Simulation summary

* AuAl$_2$ in Fm$\bar{3}$m, vacancy-mediated migration of Li, on the Al sublattice, in a pair with one Al vacancy: RPBE on r2SCAN geometries (remark: not checked against measurements) binding energy of the solute–vacancy pair (positive values mean binding) 0.13 eV
* C-doped InSb (F-43m, 4.5×10²⁰ cm⁻³, 3.12% of Sb sites substituted), neutral dopant repeated periodically, cell clamped at the dopant-free r2SCAN+rVV10 lattice, SO coupling ignored: r2SCAN (remark: not checked against measurements) number of valence-band holes per acceptor 1
* bare Ta(110), ordered monolayer of the carboxylic acid C8H8O2 (R-COOH → RCOO* + ½ H2, R = benzyl), 5.21 molecules per nm², 2 per cell: rev-vdW-DF2 (remark: a carboxylate has bent over, and binds through its carbon too) avg. no. of bonds to substrate 8 per molecule, mean bond length between adsorbate O and surface Ta 2.25 Å, mean bond length between adsorbate C and surface Ta 2.54 Å
* initially bare Pd(111), after adsorbing 22.9 O per nm², 0.79 nm² cell: r2SCAN+rVV10 (remark: a rebuilt layer, which a real surface needn't reach; its electronic state is in doubt; r2SCAN+rVV10's magnetism here may be an artefact; this method missed its lab check on level shifts) work function 6.27 eV, ΔWF vs. unmodified surface 1.01 eV
* Cl-decorated N vacancy close to the interface of Si$_3$N$_4$ on Si(001), at a depth of 0.1 Å in the Si from interface 1: HSE06 (remark: one site in one model) net magnetic moment (spin only) in charge state +2 0.00 μB, nearest-neighbor distance of the Cl atom, to Si, charge state +2 2.228 Å, intrinsic atomic orbital charge, Cl atom, q = +2 -0.17 e
* uncovered (111) face of silver, gain peak (mostly the antisymmetric deformation of CH3 bonded to Si) in the infrared difference spectrum (after less before, reacting groups only, field normal to the surface, 20 cm-1 line width) of the step SiMe3(NMe2) → SiMe3* + NMe2*, 1.2 nm² surface cell: r2SCAN+rVV10 (remark: such values missed their lab check in r2SCAN+rVV10; the product may have lower forms) harmonic frequency ω 1439 1/cm
* H$_2$O$_2$* decomposition to 2 OH* on the (111) surface of rhodium already carrying 1.9 cyclopentadienyl (Cp) groups per square nanometer, supercell area of 1.57 nm²: RPBE//rev-vdW-DF2 (remark: any barrier to entering the layer is left out) transition-state energy relative to the gas-phase reactant 0.00 eV
* layered hexagonal ZnO with La donors on 8.33% of the cation sublattice and compensating metal-site vacancies on 4.17% of it, flat layers imposed, σ = 0, single SQS configuration, Zn$_{42}$La$_4$O$_{48}$: LDA (remark: not checked against measurements) total energy difference with respect to the wurtzite phase 126.3 meV per formula unit
* gaseous RuCpCl, name: chloro(cyclopentadienyl)ruthenium: binary-encounter-Bethe (BEB) theory on G0W0 levels//ωB97X-D3(BJ) (remark: not checked against measurements) σ$_{ion}$ (total, electron impact, 10 eV) 0.757 Å², σ$_{ion}$ (total, electron impact, 12 eV) 2.19 Å², σ$_{ion}$ (total, electron impact, 15 eV) 4.98 Å², σ$_{ion}$ (total, electron impact, 20 eV) 9.65 Å², σ$_{ion}$ (total, electron impact, 30 eV) 16.1 Å², σ$_{ion}$ (total, electron impact, 50 eV) 21.0 Å²
* the transition state in the aqueous cleavage of the Ta-O bond of TaO(OH)2-OTaO(OH)2 (a cluster model of Ta2O5) by water, 4 further explicit waters, in pure water, hydrolysis; at this point: Ta-O breaks: ωB97M-V/SMD//B3LYP-D4 Wiberg bond index of the Ta–O bond to the leaving group 0.07, net atomic charge of the tantalum centre from intrinsic atomic orbitals 1.93 e, IAO charge on the leaving O -0.82 e
* hydroxylated monoclinic HfO$_2$($\bar{1}$11) slab carrying 2.3 bridging and 2.3 terminal OH groups per square nanometer, band of the bend of OH bonded to two Hf (the higher in wavenumber of 2 such; one mode per cell) at the reacting site before the step O-MoF5* + H2O → O-MoF4(OH)* + HF (earlier: MoF6 binds at O-H and loses F as HF), 1.3 nm² surface cell: rev-vdW-DF2 (remark: not checked against measurements; other bonds also changed, which the equation doesn't show) IR intensity per cell from the dynamic dipole normal to the surface 8.9 km/mol
* amorphous In-Zn oxide (In:Zn = 5:1), H atom (of a hydroxyl; nearest O at 1.007 and 1.57 Å; its O has In at 2.26 Å (which has 6 O), In at 2.30 Å (5 O), In at 2.33 Å (6 O)) at interstitial H (charge +1; as a hydroxyl; nearest metals In at 2.6 Å, In at 2.7 Å, In at 2.8 Å, In at 2.9 Å and In at 3.0 Å): LAK on r2SCAN geometries (remark: such values missed their lab check, which had only other elements; a learned potential made the glass) ²H quadrupolar coupling constant (C_Q) 0.173 MHz, asymmetry parameter of the nuclear quadrupole interaction 0.04
* C in Fd-3m, O on C's site, net spin 1 μB at charge -1 and 0 μB at charge -2: HISS generalised configuration coordinate offset ΔQ between the -1 and -2 charge states 0.67 amu^½ Å, maximum displacement of any atom between the q = -1 and q = -2 geometries 0.15 Å
* amorphous In-Ga-O with In:Ga = 1:1, O atom (bonded to 3 In and 1 Ga; 3.10 Å from the defect) at an O vacancy with one H 3.0 Å away (charge +1; as H on metal; the missing O was bonded to 2 In and 2 Ga; the metals nearest to the vacant site are In at 2.2 Å, Ga at 2.4 Å, Ga at 2.4 Å, In at 2.8 Å and Ga at 3.4 Å): HSE06 on r2SCAN geometries (remark: such values missed their lab check; a learned potential made the glass) oxygen-17 quadrupolar coupling C_Q -3.11 MHz
* Ni$_2$Al$_3$ in P$\bar{3}$m1, diffusion of interstitial Br, in its equilibrium configuration Br kicks out a host Ni atom and occupies its site: PBEsol on rescaled r2SCAN geometries (remark: not checked against measurements; the lowest interstitial has a host atom off its site, which may take a high barrier to reach; reaching this path from the most stable site may cost more) activation energy for migration in the (001) plane neglecting zero-point energy 0.72 eV, activation energy for migration in the (001) plane including r2SCAN zero-point energy 0.71 eV
* Ni_4/SiO$_2$(101) (α-cristobalite, 2.4 OSiMe3 nm⁻², 2.4 OH nm⁻²): r2SCAN+rVV10 (remark: this method missed its lab check; reactions weren't searched for, so a lower one may exist) energy of the surface-bond-breaking configuration relative to the lowest-energy intact configuration -1.78 eV